Simulation summary

With PBEsol+SOC, we obtain for Fe3Co5 in Cmmm, no. 65 a DOS within ~0.2 eV of EF of 1.018 states/eV per atom, a maximum atom-resolved spin moment of 2.650 μB and a maximum absolute m_orb over all atomic sites of 0.085 μB.

With DFT (PBEsol), we obtain for InPd5 in C2/m, no. 12 (keeping the Pd5Ag lattice) a DOS within ~0.2 eV of EF of 0.854 states/eV per atom.